With optB88-vdW//rev-vdW-DF2, we obtain for *NH3 → *NH2 + *H on Ru(0001) predosed with oxygen to 7.9 atoms nm⁻² (slab cell with a surface area of 1.02 nm²) (remark: the same calculation in rev-vdW-DF2 missed its lab check on clean surfaces' barriers) an activation barrier from the adsorbed reactant of 1.84 eV, a reverse activation barrier from the separately adsorbed products of 0.97 eV, an energy of the transition state relative to the gas-phase reactant of 0.40 eV and an energy of the transition state less that on the clean surface, both relative to the gas of 0.30 eV.